First-principles data

Calculations on (001) cleavage through a layer of substitutional Zr on Mo sites in tetragonal MoSi2 [I4/mmm, no. 139] (C11b structure, 2.44 Zr per nm² or 1 per 4 primitive cells of the plane, neutral cell, cut between atomic planes 1.33 Å apart, with Si outermost on both sides) with RPBE on rescaled r2SCAN geometries (remark: not checked against measurements) yield a relaxed ΔW_sep per Zr atom (bulk-to-surface E_seg, negative if embrittling) of -1.56 eV, a change in relaxed work of separation ΔW_sep/W_sep,0 relative to the pure crystal of -13.8 % and a relaxed work of separation W_sep (both surfaces combined) of 3.75 J m⁻².